DFT results

Measurements on PdSi (Pnma) find a formation enthalpy of -57.8 kJ/mol, or -0.3 eV/atom. According to PET-OMAD-S (machine-learned potential), MnP-type PdSi (space group Pnma) has a ΔE_f of -0.63 eV per atom. At the MACE-MPA-0 (machine-learned potential) level, Ag₂GaAlO₄ (space group P3̄m1) shows a ΔE_f of -1.73 eV per atom. According to DFT-PBEsol, HfTiTa₂Nb₂C₆ (space group P3m1) (1 + 1 superlattice) has a ΔE_f of -0.78 eV per atom. At the DFT-PBE level, Al3AsSb2 (space group P3m1) shows a ΔE_f of -0.24 eV per atom. At the PET-OMat-S (machine-learned potential) level, Ga3Sb2As (space group P-4m2) shows a ΔE_f of -0.18 eV per atom. At the DFT-PBEsol level, HfZrS₂TeSe (space group Pm) (2 + 2 superlattice) (remark: doubtful: it includes the strain energy of another functional's geometry) shows a ΔE_f of -1.39 eV per atom. According to PBEsol+D3, Cs₂CdPbBr₆ (space group P4/mmm) (2 + 2 superlattice) has a ΔE_f of -1.75 eV per atom. At the DFT-PBEsol level, Al₃P₂As (space group Cm) shows a ΔE_f of -0.52 eV per atom. At the DFT-PBE level, BaSrNbTiO₆ (space group P4/mmm) (2 + 2 superlattice) (remark: doubtful: it includes the strain energy of another functional's geometry) shows a ΔE_f of -2.97 eV per atom. According to DFT-PBEsol, Li₂Ag₄SnGe (space group P4/nmm) (2 + 2 superlattice) has a ΔE_f of -0.22 eV per atom. At the MS2 level, Y₂HfTiC₈ (space group Pmmm) (1 + 1 superlattice) (remark: doubtful: it includes the strain energy of another functional's geometry) shows a ΔE_f of 0.23 eV per atom. According to DFT (LDA), TaWSe₄ (space group P6̄m2) (remark: doubtful: it includes the strain energy of another functional's geometry) has a ΔE_f of -0.69 eV per atom. According to PW91, hP12-WB₂ (remark: doubtful: it includes the strain energy of another functional's geometry) has a ΔE_f of -0.32 eV per atom. According to SevenNet-l3i5 (machine-learned potential), La₂MnCoSi₂ (space group P4̄m2) has a ΔE_f of -0.62 eV per atom. At the DFT-r2SCAN level, LaNi2Ge2 (space group I4/mmm) (remark: doubtful: it includes the strain energy of another functional's geometry) shows a ΔE_f of -0.70 eV per atom. According to optB88-vdW, a sheet of Pt3Se4Te2 (remark: doubtful: it includes the strain energy of another functional's geometry) has a ΔE_f of -0.27 eV per atom.